Calculated properties

Calculations on a neutral copper-on-rhodium antisite in CuRhScSi$_2$ in I-4m2, no. 119 (25-atom cell) with DFT (r2SCAN) yield a density of electronic states g(E) within roughly 0.4 eV on either side of the Fermi level of 0.475 states/eV per atom.
With hybrid DFT (HSE06), we obtain for a tellurium substitutional on aluminum in β-aluminum titanate in Cmcm, no. 63 (1 in 12) (remark: doubtful: the cell isn't fully relaxed) a calculated largest gap near E$_F$ of 1.826 eV, a calculated electronic gap between occupied and empty levels of 1.826 eV, a net spin magnetisation per cell of 1 μB and a maximum local spin moment of 0.720 μB.
Calculations on the (010) surface of VTi$_3$C$_2$N$_2$ in C2/m, no. 12 (7.5 Å film) with DFT (PBEsol) yield a surface energy per unit area of 3.15 J/m^2.
Calculations on an antimony substitutional on phosphorus (6-fold site) in WP$_2$ (tungsten diphosphide) in C2/m, no. 12 (1 in 24) with HLE17 yield a density of electronic states g(E) within roughly 0.4 eV on either side of the Fermi level of 0.356 states/eV per atom.
Calculations on CuFe$_2$Sc$_3$ in P4/mmm, no. 123 with DFT (PBEsol) (remark: doubtful: the average over energy may be far from the value at the Fermi level itself, and can even change the other way) yield a density of electronic states g(E) within roughly 0.4 eV on either side of the Fermi level of 1.057 states/eV per atom.
With PET-OMAD-S (machine-learned potential), we obtain for Al$_2$SrBa in Cmcm, no. 63 a formation energy per atom of -0.20 eV per atom.
With DFT (r2SCAN), we obtain for P substituting for N in In4NAs3 in P-4m2 (1 in 4) an energy of substitution of -1.67 eV.
Calculations on a nanosheet of BiNiZr in Cmcm, no. 63 (2 layers) with r2SCAN+rVV10 yield a density of electronic states g(E) within roughly 0.2 eV on either side of the Fermi level of 0.541 states/eV per atom.
Calculations on CdNi$_6$Mn in P4/mmm, no. 123 with MGGAC yield a net magnetic moment μ of 0.87 μB/atom.
With DFT (PBEsol), we obtain for the (010) surface of Ga$_5$P$_2$AsSb$_2$ in Imm2, no. 44 (8.1 Å film) an ionization potential (IP) of 4.64 eV.
Calculations on GaPd$_2$Ba in Pmmn, no. 59 with SevenNet-l3i5 (machine-learned potential) yield a Voigt–Reuss–Hill shear modulus of 15.25 GPa, an aggregate Young's modulus Y (VRH) of 41.62 GPa, a ν$_H$ of 0.364, a v$_L$ (polycrystal) of 3.168 km/s, a transverse sound velocity v$_t$ of the polycrystalline aggregate of 1.464 km/s and a Debye temperature Θ$_D$ from the average sound velocity of 169.1 K.
Calculations on Sr3CaCu2Sb2 in P-4m2 with DFT (r2SCAN) (remark: doubtful) yield a m$_e$* of 0.17 m_0.
Calculations on ScHfRhCo in F-43m with MACE-MPA-0 (machine-learned potential) yield an average volume per atom of 16.4 Å^3/atom.
With DFT (r2SCAN), we obtain for a neutral missing titanium atom (12-fold site) in Ti$_3$B$_2$ in P4/mbm, no. 127 (30-atom cell, B-rich) a formation energy of 0.75 eV.
With DFT (PBEsol), we obtain for AlZn$_2$AuLa$_4$ in C2/m, no. 12 a formation energy per atom of -0.40 eV per atom.
With DFT (PBEsol), we obtain for a neutral lanthanum-on-silver antisite in Al$_7$Ag$_2$La$_2$Sr in C2/m, no. 12 (36-atom cell, from the pure elements) a formation energy of 1.77 eV.
With DFT (r2SCAN), we obtain for the (110) surface of InNiSc$_2$ in P4/mmm, no. 123 (9.0 Å film) a density of electronic states g(E) within roughly 0.2 eV on either side of the Fermi level of 0.573 states/eV per atom.
Calculations on a neutral native sulfur interstitial in SnTl$_2$MgS$_4$ in I-42m, no. 121 (32-atom cell, from the pure elements) with hybrid DFT (HSE06) (remark: doubtful: it includes the strain energy of another functional's geometry) yield a formation energy of 1.22 eV.
Calculations on the (101) surface of PtMo in P4/mmm, no. 123 (9.0 Å film) with hybrid DFT (HSE06) yield a density of electronic states g(E) within roughly 0.2 eV on either side of the Fermi level of 0.652 states/eV per atom.
Calculations on Sn4PtS10 in P-3m1 with HLE16 yield a calculated largest gap near E$_F$ of 1.187 eV and a calculated electronic gap between occupied and empty levels of 1.187 eV.
Calculations on Cd$_3$LiKO$_4$ in Cm, no. 8 with hybrid DFT (HSE06) yield a formation energy per atom of -1.23 eV per atom.
With r2SCAN+D3(BJ), we obtain for a nanosheet of 4H-silver iodide (3 layers) an electron affinity χ of 3.83 eV.
With hybrid DFT (HSE06), we obtain for Ag$_2$MgBa$_3$ in P4/mmm, no. 123 a calculated E$_{gap}$ of 0.00 eV.
Calculations on the (11-20) surface of CaKSbI$_6$ in P312, no. 149 (15.7 Å film) with DFT (r2SCAN) yield a calculated minimum direct band gap of 2.340 eV.
With DFT (r2SCAN), we obtain for Ca$_2$SrTe$_3$ in Immm, no. 71 a formation energy per atom of -1.96 eV per atom.
Calculations on FeNb in Pm-3m, no. 221 with DFT (LDA) yield a net magnetic moment μ of 0.47 μB/atom.
With DFT (r2SCAN), we obtain for a neutral missing titanium atom in MnB$_2$TiO$_6$ in R-3, no. 148 (40-atom cell) an average outward movement of the atoms coordinating the defect site of 0.382 angstrom and a maximum displacement of a host atom from its unrelaxed position of 0.443 angstrom.
With DFT (PBEsol), we obtain for the (100) surface of Zn$_2$Ni$_5$As in I4/mmm, no. 139 (7.2 Å film) a vacuum work function of 4.77 eV.
With DFT (PBEsol), we obtain for a niobium substitutional on tin in dolomite-type BaB$_2$SnO$_6$ (1 in 4) an energy of substitution of -2.00 eV.
With DFT (PBEsol), we obtain for LaNiO6I in P312 a net magnetic moment μ of 0.22 μB/atom.
With DFT (LDA), we obtain for Au substituting for Ta in C40 TaSi2 in P6422 (16.7% Au) a density of electronic states g(E) within roughly 0.4 eV on either side of the Fermi level of 0.305 states/eV per atom.
Calculations on the (110) surface of NbRhAu in I4mm (7.1 Å film) with MGGAC yield a density of electronic states g(E) within roughly 0.2 eV on either side of the Fermi level of 0.722 states/eV per atom.